Within HSE06+D3, Au$_2$MgF$_8$ (space group C2/m) is found to have a lattice constant a of 8.939 Å, a lattice constant b of 6.468 Å and a lattice constant c of 5.452 Å.
SnPd$_6$La$_2$ (space group P$\bar{3}$m1) was studied in r²SCAN+D3(BJ)-ATM, where its volume equals 19.8 Å³/atom.
Within r2SCAN, the (001) surface of AlSiP$_3$ (space group Pnma) (t$_{film}$ = 6.1 Å) is found to have a surface energy of 0.48 J/m2.
Within r2SCAN, Hf$_3$SiO$_8$ (space group Immm) is found to have a hole mass (harmonic mean over directions) of 1.714 m_e and an energy of mixing from HfO2 and SiO2 in the P42/mnm structure of 112.4 meV/atom.
1T-HfTe2 (space group P-3m1) was studied in HSE06, where its density of states within about 0.4 eV of the Fermi level equals 0.125 states/eV per atom.
Within MACE-MPA-0 (machine-learned potential), CaSrGe$_4$O$_{10}$ (space group P1) (remark: doubtful) is found to have an energy of mixing from CaGe2O5 and SrGe2O5 in the P-1 structure of 1.110 meV/atom.
Within MS-B86bl, ordered Nb$_3$In$_{0.5}$Ga$_{0.5}$ (space group Pm$\bar{3}$) is found to have a volume of 17.8 Å³/atom.
The (11-20) surface of ScInS2 (space group P63/mmc) (9.2 Å film) was studied in HSE06, where its ionization potential equals 4.47 eV.